Simulation summary

| Compound | System | Functional | Remark | Gibbs energy of the product complex relative to the separated reactants (25 °C) [kJ/mol] |
|---|---|---|---|---|
| acid hydrolysis of the Si–C bond in the SiCN cluster model Si(NH2)3-CH2SiH3 by aqueous H3O⁺ | explicit solvation by 3 further H2O, 1 mol dm⁻³ etchant, by an associative mechanism | ωB97M-V/SMD//B3LYP-D4 | this method missed its lab check | -165.4 |
| aqueous cleavage of the Zn-O bond of Zn(OH)(H2O)2-OZn(OH)(H2O)2 (a cluster model of an oxide of In, Ga, Zn or Sn, such as IGZO or ITO) by oxalic acid | 3 additional explicit waters, etchant concentration 1 mol/L, via initial coordination of the entering group to the metal | ωB97M-V/C-PCM//B3LYP-D4 | this method missed its lab check; includes the metal's uptake of water; the metal may hold too few waters; forms with a further bridge, which can be much lower, were left out | -88.0 |
| the aqueous cleavage of the Si-N bond of Si(NH2)2F-NHSiH3 (a cluster model of silicon nitride) by HF2⁻ | no further explicit waters, etchant at 1 mol/L, associative path | LC-ωPBE-D3(BJ)/SMD//B3LYP-D4 | this method missed its lab check; with so few waters the separated reactants lie too high, so the etchant seems too reactive | -35.6 |
| breaking of the Si-O bond in a cluster model of SiGe oxide, Si(OH)3-OGe(OH)3, on reaction with HF in the aqueous phase | explicit solvation by 3 further H2O, 1 mol dm⁻³ etchant, by an associative mechanism | LC-ωPBE-D3(BJ)/SMD//B3LYP-D4 | this method missed its lab check | 3.9 |
| aqueous etch step in which HF breaks the Si-N bond of Si(NH2)2-NH in silicon nitride modeled as the ring cluster Si(NH2)2NH(SiH2NH) | explicit solvation by 3 further H2O, 1 mol dm⁻³ etchant, by an associative mechanism | ωB97M-V/SMD//B3LYP-D4 | this method missed its lab check | -146.7 |
| aqueous cleavage of the Si-Si bond of SiH(OH)-SiH2 in the ring SiH(OH)(SiH2)3 (a cluster model of amorphous silicon) by HF2⁻ | explicit solvation by 3 further H2O, 1 mol dm⁻³ etchant, by an associative mechanism | r²SCAN-D4/SMD//B3LYP-D4 | this method missed its lab check | -137.6 |
| wet-etch step in which aqueous HF2⁻ breaks the Y-O bond of the Y2O3 cluster model Y(OH)2(H2O)-OY(OH)2(H2O) | 3 additional explicit waters, etchant concentration 1 mol/L, via initial coordination of the entering group to the metal | ωB97M-V/SMD//B3LYP-D4 | this method missed its lab check; includes the metal's uptake of water; the metal may hold too few waters; forms with a further bridge, which can be much lower, were left out | -91.5 |
| the aqueous cleavage of the Si-N bond of Si(NHSiH3)F2-NHSiH3 (a cluster model of silicon nitride) by H3PO4 | 3 further explicit waters, etchant at 1 mol/L, associative path | PBE0-D3(BJ)/SMD//B3LYP-D4 | this method missed its lab check | -31.2 |
| aqueous cleavage of the Si-O bond of Si(OSi(OH)3)2F-OSi(OH)3 (a cluster model of SiO2) by HF | explicit solvation by 3 further H2O, 1 mol dm⁻³ etchant, by an associative mechanism | PBE0-D3(BJ)/SMD//B3LYP-D4 | this method missed its lab check | 8.4 |
| the aqueous oxidation of the Si-H bond of Si(SiH3)(NH2)(OH)-H (a cluster model of silicon with nitrogen) by H2O2 | 3 further explicit waters, etchant at 1 mol/L, multistep oxidation | DLPNO-CCSD(T)/CBS//B3LYP-D4 plus ωB97M-V/SMD solvation | this method missed its lab check | -437.7 |
| cleavage of the W–O bond by aqueous F⁻ in the WO2(OH)-OWO2OH cluster model of WO3 | 3 additional explicit waters, etchant concentration 1 mol/L, via initial coordination of the entering group to the metal | ωB97M-V/C-PCM//B3LYP-D4 | this method missed its lab check; includes the metal's uptake of water; the metal may hold too few waters; forms with a further bridge, which can be much lower, were left out | -67.8 |
| wet-etch step in which H2SO4 in water breaks the W-O bond of the WO3 cluster model WO2(OH)-OWO2OH | 3 more waters included explicitly, 1 mol dm⁻³ etchant with its components already associated, metal first takes up the new ligand | ωB97M-V/C-PCM//B3LYP-D4 | this method missed its lab check; includes the metal's uptake of water; the metal may hold too few waters; forms with a further bridge, which can be much lower, were left out | -12.0 |
| the aqueous cleavage of the Si-Ge bond of SiH2F-GeH3 (a cluster model of SiGe) by HF2⁻ | 3 further explicit waters, etchant at 1 mol/L, associative path | ωB97M-V/SMD//B3LYP-D4 | this method missed its lab check | -109.4 |
| wet-etch step in which H2SO4 in water breaks the In-O bond of the In2O3 cluster model In(OH)2(H2O)-OIn(OH)2(H2O) | 3 more waters included explicitly, 1 mol dm⁻³ etchant with its components already associated, metal first takes up the new ligand | PBE0-D3(BJ)/SMD//B3LYP-D4 | this method missed its lab check; includes the metal's uptake of water; the metal may hold too few waters; forms with a further bridge, which can be much lower, were left out | -100.2 |
| the aqueous cleavage of the Si-Si bond of SiH2-SiH2 in the ring SiH2(SiH2)3 (a cluster model of amorphous silicon) by HF | 3 further explicit waters, etchant at 1 mol/L, associative path | ωB97M-V/C-PCM//B3LYP-D4 | this method missed its lab check | -97.0 |
| Si-Si bond scission by HF(aq) in SiH2(OH)-Si(GeH3)3 (a molecular model of SiGe) | explicit solvation by 3 further H2O, 1 mol dm⁻³ etchant, by an associative mechanism | ωB97M-V/C-PCM//B3LYP-D4 | this method missed its lab check | -80.2 |
| the aqueous cleavage of the Si-Si bond of Si(GeH3)(SiH3)(OH)-SiH3 (a cluster model of SiGe) by OH⁻ | 3 further explicit waters, etchant at 1 mol/L, associative path | PBE0-D3(BJ)/SMD//B3LYP-D4 | this method missed its lab check | -75.2 |
| wet-etch step in which aqueous HF2⁻ breaks the Si-Ge bond of the SiGe cluster model SiF3-GeH3 | explicit solvation by 3 further H2O, 1 mol dm⁻³ etchant, by an associative mechanism | PBE0-D3(BJ)/SMD//B3LYP-D4 | this method missed its lab check; a structure keeps a stray imaginary mode | -116.8 |
| cleavage of the Si–N bond by aqueous F⁻ in the Si(NH2)3-NHSi(CH3)3 cluster model of SiCN | explicit solvation by 3 further H2O, 1 mol dm⁻³ etchant, by an associative mechanism | r²SCAN-D4/SMD//B3LYP-D4 | this method missed its lab check | 2.1 |
| wet-etch step in which NH3 in water breaks the Ti-O bond of the TiO2 cluster model Ti(OH)3-OTi(OH)3 | 3 additional explicit waters, etchant concentration 1 mol/L, via initial coordination of the entering group to the metal | r²SCAN-D4/SMD//B3LYP-D4 | this method missed its lab check; includes the metal's uptake of water; the metal may hold too few waters; forms with a further bridge, which can be much lower, were left out | 28.9 |
| aqueous reaction of H3PO4 with Si(NH2)3–NHSi(NH2)3 (a molecular model of silicon nitride) to cleave the Si–N linkage | explicit solvation by 3 further H2O, 1 mol dm⁻³ etchant, by an associative mechanism | PBE0-D3(BJ)/SMD//B3LYP-D4 | this method missed its lab check | -122.2 |
| the aqueous oxidation of the Si-Si bond of SiHF2-SiH3 (a cluster model of silicon) by HO2⁻ | 3 further explicit waters, etchant at 1 mol/L, multistep oxidation | PBE0-D3(BJ)/SMD//B3LYP-D4 | this method missed its lab check | -574.7 |
| Ga2O3 etching in water (cluster Ga(OH)2(H2O)-OGa(OH)2(H2O), Ga-O bond broken by 2 HF) | 3 more waters included explicitly, 1 mol dm⁻³ etchant with its components already associated, metal first takes up the new ligand | ωB97M-V/C-PCM//B3LYP-D4 | this method missed its lab check; includes the metal's uptake of water; the metal may hold too few waters; forms with a further bridge, which can be much lower, were left out | -40.8 |
| H3PO4-induced scission of the Si–O linkage of Si(OH)3-OH in the aqueous phase | explicit solvation by 3 further H2O, 1 mol dm⁻³ etchant, by an associative mechanism | ωB97M-V/SMD//B3LYP-D4 | this method missed its lab check | 13.5 |